{"compound": "Co3Nb on amorphous ZrO2", "method": "r2SCAN meta-GGA", "remark": "a learned potential made the glass; this method failed a lab check: effective work function on HfO₂", "WF_eff [eV]": 4.232}
{"compound": "K in contact with Ga₂AsP(110)", "method": "r2SCAN meta-GGA", "interface energy per unit area [J/m^2]": -0.11}
{"compound": "KLuS₂(0001)/rhombohedral InSe(0001) stack", "method": "r2SCAN+rVV10 with HSE06 band edges", "valence-band edge of KLuS₂ above that of InSe [eV]": 1.33, "conduction-band edge of KLuS₂ above that of InSe [eV]": 3.49}
{"compound": "Bi₂In₄S₉(100)/Na₂S₅(011) stack", "method": "r2SCAN+rVV10 with HSE06 band edges", "valence-band edge of Bi₂In₄S₉ above that of Na₂S₅ [eV]": -1.79, "conduction-band edge of Bi₂In₄S₉ above that of Na₂S₅ [eV]": -2.26}
{"compound": "Pnma LaYO3(100) on Fm-3m Ni(110)", "method": "r2SCAN+rVV10", "remark": "this method missed its lab check", "out-of-plane electronic dielectric constant of the film": 4.32}
{"compound": "a-ZrO₂ covered by largely disordered Lu₃Ag, with 7 O/nm² at the interface", "method": "r2SCAN with HSE06 band edges", "remark": "a learned potential made the glass; doubtful", "φ_Bp [eV]": 4.449}
{"compound": "ErMg(100) grown on SrMoO₄(001)", "method": "r2SCAN+rVV10", "shortest distance across the interface [Å]": 2.07, "interface dipole [eV]": -0.50}
{"compound": "Ag(111) on top of Ti-terminated Ti₅Si₃(0001)", "method": "r2SCAN+rVV10", "ideal work of separation (W_sep) [J/m^2]": 2.29, "work of adhesion W_ad (at most 2γ_metal) [J/m^2]": 2.29, "contact angle θ [°]": 32, "interface distance d_int [Å]": 1.71}
{"compound": "Ti₃AlC(100) grown on InAs(110)", "method": "r2SCAN+rVV10", "shortest distance across the interface [Å]": 2.43, "interface dipole [eV]": -0.20}
{"compound": "a-Sc₀.₆La₀.₄O₁.₅ deposited on Si", "method": "r2SCAN meta-GGA", "remark": "a learned potential made the glass; this method failed its lab check", "insulator density [g/cm3]": 4.844, "insulator's high-frequency relative permittivity ε_∞": 4.187}
{"compound": "Fm-3m ScSb(100) on C2/m Ga2O3(100)", "method": "r2SCAN+rVV10", "shortest distance across the interface [Å]": 2.35, "interface dipole [eV]": 0.26}
{"compound": "P63/mmc Ti3Al(10-10) on P63/mmc MoTe2(0001)", "method": "r2SCAN+rVV10", "remark": "this method failed a lab check: work of separation", "separation work [J/m^2]": 1.35}
{"compound": "a-ZrO₂ covered by CdIr", "method": "r2SCAN meta-GGA", "remark": "a learned potential made the glass; this method failed a lab check: effective work function on HfO₂", "WF_eff [eV]": 3.953}
{"compound": "ML ZrS₂ in contact with Au(111)", "method": "r2SCAN+rVV10 with HSE06 band edges", "remark": "this method failed a lab check: a barrier's change between two contacts, against spectra", "φ_Bn [eV]": 0.324, "φ_Bp [eV]": 1.662}
{"compound": "junction between InAsP (P content 81.25%) and InP on a (001) GaP₀.₃₁₂₅Sb₀.₆₈₇₅ substrate", "method": "HSE06 + SOC", "conduction-band edge of InP above that of InAs₀.₁₈₇₅P₀.₈₁₂₅ [eV]": 0.084, "valence-band edge of InAs₀.₁₈₇₅P₀.₈₁₂₅ above that of InP [eV]": 0.115, "computed band gap E_g of InAs₀.₁₈₇₅P₀.₈₁₂₅ [eV]": 1.163, "computed band gap E_g of InP [eV]": 1.362}
{"compound": "Sn(101) grown on TaS₂(0001)", "method": "r2SCAN+rVV10", "separation work [J/m^2]": 0.95, "shortest distance across the interface [Å]": 2.66, "work function difference (Sn minus TaS₂) [eV]": -1.78}